[MACE-MPA-0 (machine-learned potential)] Li2IrI2Br4 (space group C2/m) (remark: doubtful: it includes the strain energy of another functional's geometry): energy of mixing from Li2IrBr6 and Li2IrI6 in the P-31m structure = 0.301 meV/atom